First-principles data

Task: estimate the r²SCAN result for CuPt₂Ge [#139].
Answer: calculated density 15.40 g cm⁻³, decomposition energy (negative if stable) 90 meV atom⁻¹, energy of cohesion 5.04 eV atom⁻¹ and DOS at the Fermi level 0.34 per eV per atom